Computed values

a-Se-Ge-As (30 at.% Ge and 25 at.% As, balance Se) | r²SCAN+rVV10 (remark: a learned potential made the glass) | mass per unit volume: 4.565 g/cm3 | E-modulus: 25.5 GPa | mean coordination number: 2.82 | average bond length: 2.431 Å | formation energy E<sub>f</sub>: -0.0921 eV per atom
amorphous aluminum magnesium germanium silicon oxide (Mg/(Al+Mg+Ge+Si) = 0.17, Ge/(Al+Mg+Ge+Si) = 0.14, Si/(Al+Mg+Ge+Si) = 0.08) | r²SCAN+rVV10 (remark: a learned potential made the glass) | mass per unit volume: 3.327 g/cm3 | E-modulus: 129 GPa | avg. CN of cations: 4.53 | average bond length: 1.833 Å | formation energy E<sub>f</sub>: -2.92 eV per atom